Computed values

| Formula | Space group | System | Theory | Remark | Lowest stable charge [e] |
|---|---|---|---|---|---|
| Mg3CdTe4 | P-43m | interstitial P, an ordered alloy | HSE06 hybrid DFT | a lower state may be missing; this method missed its lab check | -1 |
| wurtzite BeO | P63mc | Pt on Be's site | r2SCAN with HSE06 band edges | a further charge may be stable | -4 |
| monoclinic Al$_7$BN$_8$ | Cm, no. 8 | Mo at an interstitial site, alloy with ordered site occupancies | r2SCAN with HSE06 band edges | a lower state may be missing; a charge may not be stable; the carriers may be the host's own; a further charge may be stable | -3 |
| monoclinic HfO$_2$ | P2$_1$/c, no. 14 | B at an interstitial site | r2SCAN with HSE06 band edges | a lower state may be missing; a further charge may be stable | -3 |
| 2H-MoSe2 | P63/mmc | Ag on Mo's site | HSE06 hybrid DFT | a charge may not be stable | -2 |
| rhombohedral Bi$_2$Se$_3$ | - | C at an interstitial site | r2SCAN+rVV10 with HSE06 band edges | a charge may not be stable; a lower state may be missing; this method missed its lab check | -2 |
| alpha-N$_4$Si$_3$ | - | Y-on-Si substitution, Wyckoff 6c, CN = 4 (N), d$_{avg}$ = 1.74 Å | r2SCAN with HSE06 band edges | the carriers may be the host's own; a charge may not be stable; this method missed its lab check | -3 |
| zinc-blende CdS | - | vanadium-on-Cd substitution | r2SCAN with HSE06 band edges | this method missed its lab check | 0.00 |
| HfSiO4 | I41/amd | N on O's site | r2SCAN with HSE06 band edges | a further charge may be stable; this method missed its lab check | -1 |
| 3C-GaP | - | Pt at an interstitial site | r2SCAN with HSE06 band edges | a lower state may be missing; a further charge may be stable | 0.00 |
| cubic BP | - | Pd-on-B substitution | HSE06 hybrid DFT | - | -1 |
| tetragonal ordered Ga$_{0.5}$Al$_{0.5}$Sb | P$\bar{4}$m2, no. 115 | Ir-on-Ga substitution, alloy with ordered site occupancies | HSE06 hybrid DFT | - | -1 |
| MgAl2O4 spinel | Fd-3m | Bi on Mg's site | r2SCAN with HSE06 band edges | - | -1 |
| α-Ga$_2$O$_3$ | R$\bar{3}$c, no. 167 | Pt at an interstitial site | r2SCAN with HSE06 band edges | a lower state may be missing | 0.00 |
| 2H-MoTe$_2$ | P6$_3$/mmc, no. 194 | Ce-on-Mo substitution | DD-RSH-CAM | not checked against measurements | -2 |
| tetragonal ordered In$_{0.5}$Al$_{0.5}$P | P$\bar{4}$m2, no. 115 | Ru at an interstitial site | HSE06 hybrid DFT | a lower state may be missing; a charge may not be stable; this method missed its lab check | -2 |
| ZrSiO4 | I41/amd | interstitial Co | DD-RSH-CAM | a lower state may be missing; this method missed its lab check | -2 |
| C-type O$_3$Sc$_2$ | - | Pt at an interstitial site | HSE06 hybrid DFT | a further charge may be stable; a lower state may be missing; the guest may have taken a host atom's site; this method missed its lab check | -2 |
| tetragonal perovskite BaO$_3$Ti | - | Nb-on-Ba substitution | r2SCAN with HSE06 band edges | the perfect host is probably unstable at 0 K; a lower state may be missing; a further charge may be stable | 1 |
| argutite (GeO$_2$) | - | P at an interstitial site | DD-RSH-CAM | a lower state may be missing; this method missed its lab check | 0.00 |
| cubic ordered In$_{0.25}$Al$_{0.75}$As | P$\bar{4}$3m, no. 215 | Cr at an interstitial site, alloy with ordered site occupancies | r2SCAN with HSE06 band edges | a lower state may be missing; a further charge may be stable | 0.00 |
| orthorhombic CN$_4$Si$_2$ | Aea2, no. 41 | La-on-C substitution | DD-RSH-CAM | a further charge may be stable; the carriers may be the host's own; a charge may not be stable; this method missed its lab check | -2 |
| cubic ordered AlSb$_{0.125}$As$_{0.875}$ | F$\bar{4}$3m, no. 216 | Ir-on-Al substitution, ordered alloy, 16e site, 3 As + 1 Sb neighbours at a mean 2.49 Å | r2SCAN with HSE06 band edges | - | -1 |
| 3R-MoS2 | R3m | F on S's site, on the 3a site with 3 Mo neighbours at a mean 2.40 Å | DD-RSH-CAM | a charge may not be stable; this method missed its lab check | -1 |